{"formula": "Ga4AsSb3", "sg": "I-42m, No. 121", "xc": "PET-OMat-S (machine-learned potential)", "bulk modulus [GPa]": 47}